formula & case & theory & remark & result \\
\hline
amorphous SiO2 containing one OH for every six silicon atoms (simulated as Si36O75H6) & reaction Si-OH + HF → Si-F + H2O of one molecule with one Si-OH bond, at one 1.62 Å bond picked for a low transition state, with the attacked Si bonded to 4 O, and the leaving O to 1 H and 1 Si at an angle of 122° to the bond, with the molecule beside it, before it reacts & r2SCAN+rVV10 & the glass is a bond-switching model & attacked-Si Bader charge 3.26 e; Bader charge of the leaving oxygen -1.47 e; Bader charge of the fluorine from the molecule -0.82 e; transferred-H Bader charge 0.77 e \\
amorphous SiCN:H with a hydrogen content of 39 at.% (simulation cell Si36N22C28H54) & reaction Si-CH3 + HCl → Si-Cl + CH4 of one molecule with one Si-CH3 bond, at one 1.87 Å bond picked as typical, with the attacked Si bonded to 4 C, and the leaving C to 3 H and 1 Si at angles of 111°, 111° and 112° to the bond, at the transition state & r2SCAN+rVV10 & the glass is a bond-switching model; a higher saddle may lie on the way & attacked-Si Bader charge 2.74 e; Bader charge of the leaving carbon -0.64 e; Bader charge of the chlorine from the molecule -0.70 e; transferred-H Bader charge 0.30 e \\
hydrogenated amorphous silicon carbide (a-SiC:H, 42 at.% H, Si40C44H60 cell) & reaction Si-C + H2 → Si-H + H-C of one molecule with one Si-C bond, at one 1.88 Å bond picked as typical, with the attacked Si bonded to 4 C, and the leaving C to 2 H and 2 Si at angles of 107°, 108° and 111° to the bond, before the molecule comes & r2SCAN+rVV10 & the glass is a bond-switching model & attacked-Si Bader charge 2.72 e; Bader charge of the leaving carbon -1.46 e \\
amorphous Si40O40N18C10H14 cell representing SiOCN with 11 at.% H & reaction Si-O + NH3 → Si-NH2 + H-O of one molecule with one Si-O bond, at one 1.68 Å bond picked for a low transition state, with the attacked Si bonded to 2 O, 1 N and 1 C, and the leaving O to 2 Si at an angle of 153° to the bond, before the molecule comes & r2SCAN+rVV10 & the glass is a bond-switching model & attacked-Si Bader charge 3.04 e; Bader charge of the leaving oxygen -1.63 e \\
low-k organosilicate glass (SiCOH) with a 2:3 CH3:Si ratio (Si27C18O45H54 supercell) & reaction Si-O + H2O → Si-OH + H-O of one molecule with one Si-O bond, TS structure for a 1.61 Å scissile bond chosen as representative, where the attacked silicon has 4 O ligands and the leaving oxygen binds 2 Si at 145° to the bond & r2SCAN+rVV10 & the glass is a bond-switching model & attacked-Si Bader charge 3.27 e; Bader charge of the leaving oxygen -1.55 e; Bader charge of the oxygen from the molecule -1.37 e; transferred-H Bader charge 0.67 e \\
a-Si:H with C_H = 10 at.% (simulation cell: H12Si108) & reaction Si-Si + H2 → Si-H + H-Si of one molecule with one Si-Si bond, at one 2.44 Å bond picked as typical, with the attacked Si bonded to 4 Si, and the leaving Si to 4 Si at angles of 99°, 107° and 132° to the bond, at the transition state & r2SCAN+rVV10 & a learned potential made the glass; other bonds change too; the highest of 4 saddles & attacked-Si Bader charge 0.37 e; Bader charge of the leaving silicon -0.08 e; net atomic charge of the molecule's attacking H from Bader analysis -0.52 e; transferred-H Bader charge -0.71 e \\
organosilicate glass (SiCOH) with 25% of the bridging O atoms replaced by CH2 (Si32C16O48H32 supercell) & reaction Si-O + H2O → Si-OH + H-O of one molecule with one Si-O bond, at one 1.62 Å bond picked for a low product, with the attacked Si bonded to 4 O, and the leaving O to 2 Si at an angle of 162° to the bond, before the molecule comes & r2SCAN+rVV10 & the glass is a bond-switching model & attacked-Si Bader charge 3.28 e; Bader charge of the leaving oxygen -1.64 e \\
low-density amorphous SiO2 & reaction Si-O + HF → Si-F + H-O of one molecule with one Si-O bond, TS structure for a 1.61 Å scissile bond chosen as representative, where the attacked silicon has 4 O ligands and the leaving oxygen binds 2 Si at 146° to the bond & r2SCAN+rVV10 & the glass is a bond-switching model; the attacked bond doesn't fully break & attacked-Si Bader charge 3.26 e; Bader charge of the leaving oxygen -1.56 e; Bader charge of the fluorine from the molecule -0.81 e; transferred-H Bader charge 0.69 e \\
phosphosilicate glass with one P to eight Si (modelled as Si32P4O74) & reaction Si-O + HCl → Si-Cl + H-O of one molecule with one Si-O bond, at one 1.62 Å bond picked as typical, with the attacked Si bonded to 4 O, and the leaving O to 2 Si at an angle of 141° to the bond, at the transition state & r2SCAN+rVV10 & the glass is a bond-switching model; other bonds change too; the highest of 2 saddles & attacked-Si Bader charge 3.25 e; Bader charge of the leaving oxygen -1.49 e; Bader charge of the chlorine from the molecule -0.72 e; transferred-H Bader charge 0.61 e \\
non-crystalline Si3N4 & reaction Si-N + HCl → Si-Cl + H-N of one molecule with one Si-N bond, product state at one 1.77 Å bond chosen for a low-energy transition state, attacked Si bonded to 4 N, leaving N bonded to 3 Si at 108° and 123° to that bond & r2SCAN+rVV10 & a learned potential made the glass; the molecule splits at another bond first; the attacked bond doesn't fully break & attacked-Si Bader charge 3.06 e; Bader charge of the leaving nitrogen -2.06 e; Bader charge of the chlorine from the molecule -0.74 e; transferred-H Bader charge 0.50 e \\
non-crystalline Si2N2O & reaction Si-N + H2 → Si-H + H-N of one molecule with one Si-N bond, at one 1.69 Å bond picked as typical, with the attacked Si bonded to 1 O and 3 N, and the leaving N to 3 Si at angles of 90° and 156° to the bond, in the product & r2SCAN+rVV10 & a learned potential made the glass; the attacked bond doesn't fully break & attacked-Si Bader charge 3.05 e; Bader charge of the leaving nitrogen -2.08 e; net atomic charge of the molecule's attacking H from Bader analysis -0.68 e; transferred-H Bader charge 0.48 e \\
amorphous SiCN:H with a hydrogen content of 21 at.% (simulation cell Si46N32C26H28) & reaction Si-H + HF → Si-F + H2 of one molecule with one Si-H bond, at one 1.49 Å bond picked as typical, with the attacked Si bonded to H at 1.49, N at 1.87, C at 1.88 and C at 1.98 Å, and the leaving H to 1 Si, before the molecule comes & r2SCAN+rVV10 & the glass is a bond-switching model & attacked-Si Bader charge 2.74 e; Bader charge of the leaving hydrogen -0.67 e \\